r2SCAN meta-GGA run on trigonal AuGaO4Zn2 [P-3m1] finished: formation energy from the elements = -1.45 eV atom⁻¹
r2SCAN meta-GGA run on hexagonal La3Pb3Y2 [P63/mcm] finished: formation energy from the elements = -0.73 eV atom⁻¹
r2SCAN+rVV10 run on monoclinic AgI6LiPd [C2] finished: formation energy from the elements = -0.44 eV atom⁻¹
GGA-PBE run on hexagonal CMoRe [P63mc] finished: formation energy from the elements = 0.02 eV atom⁻¹
r2SCAN+rVV10 run on paraguanajuatite (Bi2Se3) finished: formation energy from the elements = -0.44 eV atom⁻¹; vs experiment: formation enthalpy = -33.9 kcal/mol (298 K, free-energy function of solid estimated, Knudsen effusion)
r2SCAN meta-GGA run on monoclinic Bi2CoMnO6 [P21/c] finished: formation energy from the elements = -1.48 eV atom⁻¹
r2SCAN+U run on HgCrF6 [R-3] finished: formation energy from the elements = -2.26 eV atom⁻¹
r2SCAN meta-GGA run on K2VO(P2O7) [P4bm] finished: formation energy from the elements = -2.53 eV atom⁻¹
r2SCAN+rVV10 run on monoclinic CuN2Nb [C2/m] finished: formation energy from the elements = -0.62 eV atom⁻¹
r2SCAN meta-GGA run on orthorhombic B2Os [Pmmn] finished: formation energy from the elements = -0.23 eV atom⁻¹
r2SCAN+U run on Cs2NiO4 [Pnma] finished: formation energy from the elements = -0.87 eV atom⁻¹
r2SCAN meta-GGA run on monoclinic AlCuO5P [C2/m] finished: formation energy from the elements = -2.30 eV atom⁻¹
r2SCAN+U run on orthorhombic BaCo2O4 [Ima2] finished: formation energy from the elements = -1.73 eV atom⁻¹
r2SCAN+rVV10 run on hexagonal H9K3Mn2Os [P63/mmc] finished: formation energy from the elements = -0.15 eV atom⁻¹
r2SCAN meta-GGA run on RbAgHgTe2 [I-4m2] finished: formation energy from the elements = -0.53 eV atom⁻¹
r2SCAN meta-GGA run on SrCeN2 [Pmm2] finished: formation energy from the elements = -1.33 eV atom⁻¹